formula	system	method	remark	workfunction [eV]
PtTe	sheet	r2SCAN+rVV10	-	4.77
ordered Zr0.5Ti0.5Se2	free-standing 2D crystal	AM05	-	5.29
GeSb2Se4	sheet, +2% uniaxial strain in its plane, at right angles to a shortest lattice vector, other dimensions held	rev-vdW-DF2	doubtful	5.13
NbTeSe	sheet	DFT-r2SCAN	-	5.32
HfTiS2Se2	free-standing 2D crystal	MS2	doubtful	5.54
Ta3Se4S2	free-standing 2D crystal, using the Pt3Se4S2 cell parameters	SCAN	-	5.36
MoSnSe4	free-standing 2D crystal, using the VSnSe4 cell parameters	WC	-	5.14
CrNb2S6	free-standing 2D crystal	DFT-PBE	-	5.73